According to DFT (PBE), trigonal ZrSi7C8 [P3m1, no. 156] has an electron effective mass m* of 0.34 m₀.
At the DFT (PBEsol) level, Be2Zn2STe3 [Cm] shows an electron effective mass m* of 0.23 m₀.
According to GFN1-xTB (tight binding), gamma-silicon nitride [Fd-3m, no. 227] (8 GPa) has an electron effective mass m* of 1.08 m₀. As measured, Si3N4 (amorphous) has an electron mass of 0.5 m_e (film, approximate value).
According to DFT (PBEsol), PbB2GeO6 [R-3] has an electron effective mass m* of 0.57 m₀.
At the DFT (PBEsol) level, tetragonal ordered Cd1.5Mg1.5P2 [P-42m, no. 111] (remark: doubtful: the gap is so narrow that the bands may be inverted) shows an electron effective mass m* of 0.05 m₀.
At the DFT-LDA level, monoclinic InAl3PAs3 [Pm, no. 6] (ε_[001] = -0.8%, uniaxial) shows an electron effective mass m* of 0.27 m₀.
According to DFT-LDA, w-boron nitride [P6_3mc, no. 186] (ε_[0001] = -3%, uniaxial) has an electron effective mass m* of 0.40 m₀.
According to DFT (PBEsol), trigonal ordered Cd0.5Zn0.5S [P3m1, no. 156] (+2% biaxial strain parallel to (10-10)) has an electron effective mass m* of 0.13 m₀.
According to DFT (PBEsol), monoclinic Ga3Al2P4As [Cm, no. 8] (ε_[001] = +1%, uniaxial) (remark: doubtful) has an electron effective mass m* of 0.35 m₀.
At the DFT (PBE) level, rhombohedral YLuO3 [R32, no. 155] (+1% biaxial strain parallel to (11-20)) shows an electron effective mass m* of 0.42 m₀.
According to DFT (PBE), Ruddlesden-Popper strontium orthotitanate (-2% biaxial strain parallel to (110)) (remark: doubtful) has an electron effective mass m* of 0.62 m₀.
At the DFT (PBE) level, Sr2InTaO6 [Fm-3m] shows an electron effective mass m* of 0.36 m₀.
At the WC level, hexagonal Li6NAs [P-6m2, no. 187] (remark: doubtful: the gap is so narrow that the bands may be inverted) shows an electron effective mass m* of 0.30 m₀.
At the r2SCAN meta-GGA level, orthorhombic TiSiO4 (titanium orthosilicate) [Pnc2, no. 30] shows an electron effective mass m* of 2.34 m₀.
At the vdW-DF2 level, tetragonal Pb3SnHf2O9 [P4/mmm, no. 123] (remark: doubtful) shows an electron effective mass m* of 0.31 m₀.
At the r2SCAN meta-GGA level, monoclinic RbAu3S2 [C2/m, no. 12] (uniaxial strain ∥ [010]: -2.25%, transverse dimensions constant) (remark: doubtful) shows an electron effective mass m* of 0.72 m₀.
At the GFN1-xTB (tight binding) level, PbSi5N8 [Pm] (remark: doubtful) shows an electron effective mass m* of 1.62 m₀.
At the RPBE level, GeSnO4 [P-421m] shows an electron effective mass m* of 0.20 m₀.
According to DFT-LDA, monoclinic GeSi5 [P2/m, no. 10] (1 GPa) (remark: doubtful) has an electron effective mass m* of 0.26 m₀.
At the DFT (PBE) level, Ga2Al2AsP3 [Fmm2] (remark: doubtful) shows an electron effective mass m* of 0.37 m₀.
At the r²SCAN+D3(BJ) level, monoclinic ordered Ge1.5Si1.5N4 [Cc, no. 9] (20 GPa) shows an electron effective mass m* of 0.46 m₀.
At the AM05 level, cubic Na3TlF6 [Fm-3m, no. 225] shows an electron effective mass m* of 0.64 m₀.
At the DFT (PBEsol) level, cubic Li2O (lithia) [Pn-3m, no. 224] shows an electron effective mass m* of 0.53 m₀.
At the r2SCAN meta-GGA level, rock-salt barium sulphide [Fm-3m, no. 225] (+1% biaxial strain parallel to (001)) (remark: doubtful) shows an electron effective mass m* of 0.44 m₀.